First-principles data

We ran DFT (PBEsol) on neutral antisite Ir on the Al sublattice (IrAl) in AlIrTa [P-62m, #189] (27-atom supercell, elemental reference states) and found that its formation energy E_f is -0.19 eV.
When a neutral vacancy on the W sublattice (VW) in WSi5C6 [Pmm2, #25] (cell size N_atoms = 48) is calculated with r2SCAN meta-GGA, the DOS near E_F (about ±0.4 eV) is 0.174 states/eV per atom.
When a (1 0 0)-oriented surface of CuCN2 [Cmcm, #63] (film thickness 7.4 Å) is calculated with DFT (PBEsol), the DOS near E_F (about ±0.4 eV) is 0.445 states/eV per atom.
We ran r2SCAN meta-GGA on a Pt substitutional on Cu (PtCu) in CuBa2O3 [Immm, #71] (1 out of 5) and found that its lattice constant a is 3.815 Å, its cell length b is 4.124 Å, its c-axis length is 13.09 Å, its mean dopant–neighbour distance over the 4 closest atoms is 2.063 Å and its ΔV_atom/V_atom is 0.871 %.
When a (10-10)-oriented surface of ZrAl2PbO6 [P-3m1, #164] (film thickness 6.0 Å) is calculated with HSE06 hybrid DFT, the calculated E_g^dir is 3.538 eV.
We ran HSE06 hybrid DFT on 4H-SiC [P63mc] and found that its calculated widest DOS gap near the Fermi level E_F is 3.175 eV and its calculated occupied-unoccupied gap is 3.175 eV. In the lab, it shows a band gap of 3.3 eV (4H, approximate).
When V4TiZrGe4 [P4/m, #83] is calculated with r2SCAN meta-GGA, the DOS near E_F (about ±0.4 eV) is 0.543 states/eV per atom and the formation energy referenced to the P4/mbm phases of TiV2Ge2 and ZrV2Ge2 is 7.242 meV/atom.
We ran r2SCAN meta-GGA on SrBa2Ge6 [Immm, #71] and found that its lattice constant a is 4.768 Å, its cell length b is 7.060 Å, its c-axis length is 16.37 Å, its volumetric mass density is 4.810 g/cm3, its average nearest-neighbour interatomic distance is 2.734 Å and its minimum nearest-neighbour distance is 2.422 Å.